Simulation summary

r2SCAN+rVV10 gives the etch step (*O)2SiF2 + HF(g) + HF(g) → (*O)SiF3 + *OH + HF(g) (HF breaking the Si-O back bond, with a second HF as the proton's relay; once the site has reacted with 2 HF) on bare α-quartz SiO2(0001), closed by siloxane bridges (1.44 nm² cell) (remark: one edge is a state of the slab's back) a slab HOMO energy vs. vacuum before the reaction step of -8.85 eV, a vacuum-aligned LUMO level of the starting slab of -2.51 eV and a highest occupied energy level of the slab relative to vacuum after the reaction step and removal of any gaseous product of -8.65 eV. r2SCAN+rVV10 predicts that the etch step (*N)3SiF + HCl(g) → (*N)2SiClF + *NH (HCl breaking the Si-N back bond) on β-Si3N4(10-10) with 4.5 NH2 and 4.5 NH per nm² (1.32 nm² cell) has a slab HOMO energy vs. vacuum before the reaction step of -5.01 eV, a vacuum-aligned LUMO level of the starting slab of -0.74 eV and a change in the slab's outward dipole per simulation cell from the unreacted surface to the products before desorption of -0.03 e Å. r2SCAN+rVV10 gives the etch step H(g) → H (on the site's neighbour Si), with the surface's Si-Si parted (the first reaction of H• near the Ge-Si back bond of (*Ge)(*Si)(*SiF)GeF) on Si0.5Ge0.5(100)-2×1 with one F saturating the dangling bond of each dimer atom (near the site: one Si that starts bonded to Si at 2.34, Si at 2.37, Si at 2.37 and Ge at 2.40 Å, 1.22 nm² cell) (remark: its k-points omit Γ, so the gap may be too wide; one random arrangement of the alloy) a slab HOMO energy vs. vacuum before the reaction step of -7.05 eV and a vacuum-aligned LUMO level of the starting slab of -5.64 eV. r2SCAN+rVV10 predicts that the reaction Si-H* + InMe3 → Si-InMe2* + CH4 (ligand exchange on a hydrogen-ended surface) on Si(110), with one H on each top Si atom (1.25 nm² cell) (remark: its k-points omit Γ, so the gap may be too wide) has a slab HOMO energy vs. vacuum before reaction of -5.31 eV, an E_LUMO − E_vac of the slab before reaction of -3.23 eV and a highest occupied level of the slab relative to the vacuum level after the reaction and removal of any gaseous product of -5.16 eV.